Calculated properties

KCN (space group Pmmn) was studied in GGA-PBEsol, where its E_f equals -0.22 eV per atom. In experiments on KCN (Fm-3m), the formation enthalpy is -113 kJ/mol (298 K).
rhombohedral BaSr3O3 (barium strontium oxide) (space group R3m) was studied in r²SCAN, where its E_f equals -2.35 eV per atom.
orthorhombic Sn2ZnNiPt2La3 (space group Amm2) was studied in r2SCAN+rVV10, where its E_f equals -0.93 eV per atom.
rhombohedral Ba-Au-In compound Ba3Au2In7 (space group R-3m) was studied in r²SCAN, where its E_f equals -0.55 eV per atom.
Within GGA-PBEsol, monoclinic Bi3SbV4O16 (space group P2) is found to have an E_f of -1.94 eV per atom.
Within PET-OMat-S (machine-learned potential), tetragonal V-Ni-Ga compound VNi2Ga (space group I4/mmm) (remark: doubtful: it relaxed to a cell whose proportions differ from the given one's by over 8%) is found to have an E_f of -0.28 eV per atom.
Within r²SCAN, orthorhombic ZnMg2S2Te (space group Cmc21) is found to have an E_f of -1.25 eV per atom.
Within PET-OMat-S (machine-learned potential), orthorhombic Hf3NiGe2 (hafnium nickel germanide) (space group Pnma) is found to have an E_f of -0.65 eV per atom.
orthorhombic Y-Sc-Rh compound Y2ScRh3 (space group Cmmm) was studied in PET-OMat-S (machine-learned potential), where its E_f equals -0.87 eV per atom.
hexagonal TaWSi (tantalum tungsten silicide) (space group P-62m) was studied in GGA-PBEsol, where its E_f equals -0.46 eV per atom.
Within LDA, cubic YPo (space group Fm-3m) (remark: doubtful: it includes the strain energy of another functional's geometry) is found to have an E_f of -1.04 eV per atom.
LaRhPdSi2 (space group I-4m2) was studied in r2SCAN-L (remark: doubtful: it includes the strain energy of another functional's geometry), where its E_f equals -0.91 eV per atom.
Within r²SCAN, trigonal UCu2P2 (uranium copper phosphide) (space group P-3m1) (remark: doubtful: it includes the strain energy of another functional's geometry) is found to have an E_f of -0.72 eV per atom.
quaternary Heusler SnCoRhMn was studied in r²SCAN, where its E_f equals -0.38 eV per atom.
Within MACE-MPA-0 (machine-learned potential), monoclinic Zn4Cd6Se2Te5S3 (space group Pm) is found to have an E_f of -0.54 eV per atom.
rhombohedral diindium trioxide was studied in GGA-PBEsol, where its E_f equals -1.66 eV per atom. In the lab, In2O3 (R-3c) shows a formation enthalpy of -925.92 kJ/mol (α, 298 K).
Within r²SCAN, tetragonal Zr2VAuN (zirconium vanadium gold nitride) (space group P4/mmm) is found to have an E_f of -0.99 eV per atom.
tetragonal Ni-Pt-Al compound Ni5PtAl2 (space group I4/mmm) was studied in r²SCAN, where its E_f equals -0.49 eV per atom.
Hf6ZrTiN2 (space group Fm-3m) was studied in MS-B86bl, where its E_f equals -0.67 eV per atom.
cubic Zr-Os-Fe-Sn compound ZrOsFeSn (space group P-43m) was studied in GGA-PBEsol, where its E_f equals -0.25 eV per atom.
Within GGA-PBEsol, orthorhombic RbNa5As2 (rubidium sodium arsenide) (space group Immm) is found to have an E_f of -0.35 eV per atom.
Within MACE-MPA-0 (machine-learned potential), LaY5Ni4Au4 (space group P1) is found to have an E_f of -0.66 eV per atom.
GdLuTi4Ir4 (space group Cmmm) was studied in r²SCAN, where its E_f equals -0.89 eV per atom.
orthorhombic Co-Ga compound CoGa2 (space group Cmcm) was studied in r²SCAN, where its E_f equals -0.15 eV per atom.
Within PET-OMat-S (machine-learned potential), cubic MoCoSi (molybdenum cobalt silicide) (space group F-43m) is found to have an E_f of -0.20 eV per atom.
Within rSCAN, rhombohedral YBiO3 (yttrium bismuth oxide) (space group R-3) (remark: doubtful: it includes the strain energy of another functional's geometry) is found to have an E_f of -2.58 eV per atom.
A free-standing 2D crystal of monoclinic PtSn2S5Se (space group Cm) (1 layer) was studied in vdW-DF-C09 (remark: doubtful: it includes the strain energy of another functional's geometry), where its E_f equals -0.45 eV per atom.
Within r2SCAN+rVV10, tetragonal Cu2MoSe4 (copper molybdenum selenide) (space group I-42m) is found to have an E_f of -0.39 eV per atom.
triclinic Zn3Be3Si5GeAs12 (space group P1) was studied in GGA-PBEsol, where its E_f equals -0.17 eV per atom.
orthorhombic Al3Co3Nb2TaLi3 (space group Imm2) was studied in r2SCAN+rVV10, where its E_f equals -0.30 eV per atom.
Within GGA-PBEsol, orthorhombic Y2ScN3 (yttrium scandium nitride) (space group Cmc21) is found to have an E_f of -1.76 eV per atom.
rhombohedral Al2InB2As5 (space group R3m) was studied in GGA-PBEsol, where its E_f equals 0.05 eV per atom.